PET-OMAD-S (machine-learned potential) gives a neutral N vacancy (next to 4 In and 2 Sc) in ScIn3N4 in Pm-3m (32-atom cell, from the pure elements) a formation energy of 1.5 eV.